Calculated properties

The reaction [C2H5O]* + Hf(MeCp)2Me(OMe) → Me* + [C2H5O]Hf(MeCp)2(OMe) (Hf(MeCp)2Me(OMe) = methoxo(methyl)bis(methylcyclopentadienyl)hafnium) at a full inhibitor layer of ethanol (bound by EtOH + OH* → C2H5O* + H2O; 5.9 per nm²) on amorphous HfO2 with 6.7×10¹⁴ OH/cm² (A = 1.19 nm², P = 10 Pa) was studied in transition-state theory on ωB97M-V//r2SCAN+rVV10 (remark: not checked against measurements; a higher saddle may lie on the way; one patch of a glass that a learned potential made; with estimated vibrations), where its log10 k_fwd (k_fwd in s⁻¹, adsorbed reactant) at 250 °C equals -23.1.
The reaction O-H* + CoCp(CO)2 → O-Co(CO)2* + CpH (CoCp(CO)2 = dicarbonyl(cyclopentadienyl)cobalt) at a full inhibitor layer of acetic acid (bound by AcOH + OH* → C2H3O2* + H2O; 0.7 per nm²) on methylated a-SiO2 (SiOCH model) with 2.8 Si-CH3 and 1.4 OH per nm² (A = 1.45 nm², P = 10 Pa) was studied in transition-state theory on rev-vdW-DF2//r2SCAN+rVV10 (remark: not checked against measurements; one patch of a glass that a learned potential made; the slab may have a lower form; with estimated vibrations), where its log10 k_fwd (k_fwd in s⁻¹, adsorbed reactant) at 250 °C equals -9.8.